First-principles data

When Se on In's site in In2Se3 in Cc (site 4a at 0.03 0.26 0.5) is calculated with r²SCAN+rVV10 with HSE06 band edges (remark: further charges may be stable), the unpaired electron count at charge +3 is 0.00, the unpaired electron count at charge +1 is 0.00, the unpaired electron count at charge 0 is 1 and the unpaired electron count at charge -1 is 0.00.

When a chemically disordered alloy of AgIn<sub>0.25</sub>Al<sub>0.75</sub>Te<sub>2</sub> in #122 is calculated with r²SCAN+rVV10, the average In–Te nearest-neighbor distance is 2.79 Å and the average Al–Te nearest-neighbor distance is 2.63 Å.

We ran r²SCAN on a (121)-oriented surface of Ca<sub>3</sub>GeO in #62 (4 Ca termination above Ca, from the bulk band edges) (remark: The ionisation energy lies outside the usual range, so it may be wrong) and found that its ionisation energy is 1.69 eV.

When a neutral Ta-site vacancy in C<sub>4</sub>Ta<sub>3</sub>Ti in #221 (Ta-rich) is calculated with r²SCAN, the formation energy before geometry optimization is 5.64 eV and the change in total magnetic moment is 0.0 Bohr magnetons.

We ran HSE on C on Ga's site next to Ca on Ga's site in wurtzite GaN in P63mc and found that its total magnetisation (charge state +1) is 1 Bohr magnetons and its total magnetisation (charge state 0) is 0 Bohr magnetons.

When a neutral N-site vacancy in CN<sub>3</sub>Ti<sub>4</sub> in #13 (Wyckoff 2f, x = 0.5, y = 0.87, z = 0.25, nitrogen-rich growth conditions) is calculated with r²SCAN, the formation energy before geometry optimization is 3.36 eV and the change in total magnetic moment is 0.0 Bohr magnetons.

When a (001)-oriented surface of H<sub>2</sub>O<sub>4</sub>PTl in #14 (O termination above H, O and Tl, from the bulk band edges) is calculated with HSE, the ionisation energy is 8.00 eV.

When a (001)-oriented surface of In<sub>6</sub>Mg<sub>5</sub>Sn in #71 (MgIn<sub>2</sub>Sn termination above Mg) is calculated with r²SCAN, the E<sub>vac</sub> − E<sub>F</sub> is 4.12 eV.